Simulation summary

## Li6NiCo(CO3)2(PO4)2 (Pm)
r²SCAN+U results
hole mass (at 3° from a): 44 m_e

## SrMo6Se4S4 (P1)
r2SCAN meta-GGA results
resistivity times mean free path along worst axis: 365 ×10⁻¹⁶ Ω m²

## RbNaAs2O6 (C2/c)
r2SCAN meta-GGA results
electron effective mass: 0.56 electron masses

## Na2SnGeSe4 (Pmn2_1)
r²SCAN+rVV10 results
energy above hull: 56 meV/atom
cohesive energy: 3.32 eV/atom
density: 4.07 g/cm³
formation energy with spin-orbit coupling: -0.739 eV/atom